Calculated properties

| formula | symmetry | case | theory | remark | result |
|---|---|---|---|---|---|
| α-aluminum oxide | - | Se atom occupying an O lattice site (Se_O), net charge 0 e | r2SCAN | such values missed their lab check | average change in oxygen 1s binding energy from its perfect-crystal value for 2 atoms 2.7 Å from the defect center (initial-state approximation) -0.27 eV; oxygen 1s initial-state chemical shift in binding energy, referenced to the perfect lattice and averaged over the 2 atoms in the lower-valued of 2 distinct sets lying 2.8 Å from the centre of the defect -0.22 eV; oxygen 1s initial-state chemical shift in binding energy, referenced to the perfect lattice and averaged over the 4 atoms in the higher-valued of 2 distinct sets lying 2.8 Å from the centre of the defect -0.03 eV; average change in oxygen 1s binding energy from its perfect-crystal value for 2 atoms 2.9 Å from the defect center (initial-state approximation) 0.01 eV; initial-state chemical shift of the oxygen 1s binding energy for one atom 3.0 Å from the centre of the defect, referenced to the perfect lattice 0.04 eV; average change in oxygen 1s binding energy from its perfect-crystal value for 2 atoms 3.9 Å from the defect center (initial-state approximation) 0.33 eV |
| monoclinic hafnia | - | Al–Sn complex (Al_Hf–Sn_Hf), net charge -1 e | r2SCAN | such values missed their lab check | initial-state chemical shift of the oxygen 1s binding energy for one atom 0.7 Å from the centre of the defect, referenced to the perfect lattice -0.32 eV; initial-state chemical shift of the oxygen 1s binding energy for one atom 2.2 Å from the centre of the defect, referenced to the perfect lattice -0.40 eV; initial-state chemical shift of the oxygen 1s binding energy for one atom 2.3 Å from the centre of the defect, referenced to the perfect lattice -0.44 eV; initial-state chemical shift of the oxygen 1s binding energy for one atom 2.4 Å from the centre of the defect, referenced to the perfect lattice 0.17 eV; average change in oxygen 1s binding energy from its perfect-crystal value for 2 atoms 2.9 Å from the defect center (initial-state approximation) 0.03 eV; initial-state O 1s BE shift vs. pristine bulk (one atom at 3.1 Å from the defect center, lower-valued of 2 distinct environments there) -0.50 eV |
| HfZrO4 | Pc | W on Hf's site next to interstitial O, polar orthorhombic phase, Hf and Zr in alternate (001) planes, charge 0, on the O site with 2 Hf at 2.04 to 2.13 Å and 1 Zr at 2.17 Å | r2SCAN | such values missed their lab check | initial-state O 1s BE shift vs. pristine bulk (one atom at 1.2 Å from the defect center, lower-valued of 2 distinct environments there) 0.25 eV; initial-state ΔE_B(O 1s) w.r.t. perfect crystal (one atom at r = 1.2 Å from defect center, higher-valued of 2 site types at this r) 0.35 eV; initial-state chemical shift of the oxygen 1s binding energy for one atom 2.3 Å from the centre of the defect, referenced to the perfect lattice 0.95 eV; initial-state chemical shift of the oxygen 1s binding energy for one atom 2.6 Å from the centre of the defect, referenced to the perfect lattice 0.78 eV; initial-state chemical shift of the oxygen 1s binding energy for one atom 2.7 Å from the centre of the defect, referenced to the perfect lattice 0.48 eV; initial-state O 1s BE shift vs. pristine bulk (one atom at 3.0 Å from the defect center, lower-valued of 2 distinct environments there) 0.10 eV |
| monoclinic zirconium dioxide | P21/c | Zr-site vacancy (V_Zr), net charge -4 e | r2SCAN | such values missed their lab check | average change in oxygen 1s binding energy from its perfect-crystal value for 2 atoms 2.2 Å from the defect center (initial-state approximation) -1.33 eV; average change in oxygen 1s binding energy from its perfect-crystal value for 2 atoms 2.4 Å from the defect center (initial-state approximation) -1.23 eV; oxygen 1s initial-state chemical shift in binding energy, referenced to the perfect lattice and averaged over the 2 atoms in the lower-valued of 2 distinct sets lying 2.5 Å from the centre of the defect -1.30 eV; initial-state ΔE_B(O 1s) w.r.t. perfect crystal (one atom at r = 2.5 Å from defect center, higher-valued of 2 site types at this r) -1.11 eV; initial-state chemical shift of the oxygen 1s binding energy for one atom 3.6 Å from the centre of the defect, referenced to the perfect lattice -0.69 eV; initial-state chemical shift of the oxygen 1s binding energy for one atom 3.8 Å from the centre of the defect, referenced to the perfect lattice -0.59 eV |
| low quartz (silicon dioxide) | - | C–Na complex (C_Si–Na_i), net charge +1 e | r2SCAN | such values missed their lab check | initial-state chemical shift of the oxygen 1s binding energy for one atom 2.9 Å from the centre of the defect, referenced to the perfect lattice 1.31 eV; initial-state chemical shift of the oxygen 1s binding energy for one atom 3.0 Å from the centre of the defect, referenced to the perfect lattice 1.15 eV; initial-state chemical shift of the oxygen 1s binding energy for one atom 3.3 Å from the centre of the defect, referenced to the perfect lattice 1.26 eV; initial-state chemical shift of the silicon 2p binding energy for one atom 3.4 Å from the centre of the defect, referenced to the perfect lattice 1.05 eV; initial-state chemical shift of the oxygen 1s binding energy for one atom 3.5 Å from the centre of the defect, referenced to the perfect lattice 1.25 eV; initial-state chemical shift of the silicon 2p binding energy for one atom 3.7 Å from the centre of the defect, referenced to the perfect lattice 0.94 eV |
| InGaZnO4 | P2/m | Zn on Ga's site next to interstitial H, Ga and Zn ordered in rows, charge 0 | r2SCAN | such values missed their lab check | initial-state chemical shift of the oxygen 1s binding energy for one atom 1.3 Å from the centre of the defect, referenced to the perfect lattice 0.76 eV; initial-state chemical shift of the oxygen 1s binding energy for one atom 1.7 Å from the centre of the defect, referenced to the perfect lattice -0.25 eV; average change in oxygen 1s binding energy from its perfect-crystal value for 2 atoms 2.6 Å from the defect center (initial-state approximation) -0.35 eV; initial-state chemical shift of the oxygen 1s binding energy for one atom 2.7 Å from the centre of the defect, referenced to the perfect lattice -0.07 eV; average change in oxygen 1s binding energy from its perfect-crystal value for 2 atoms 3.2 Å from the defect center (initial-state approximation) -0.04 eV; average change in oxygen 1s binding energy from its perfect-crystal value for 2 atoms 3.7 Å from the defect center (initial-state approximation) 0.28 eV |
| bixbyite In2O3 | Ia-3 | Sb on In's site, charge +2, on the In site with 6 O at 2.18 Å | r2SCAN | such values missed their lab check | average change in oxygen 1s binding energy from its perfect-crystal value for 6 atoms 2.0 Å from the defect center (initial-state approximation) 1.35 eV |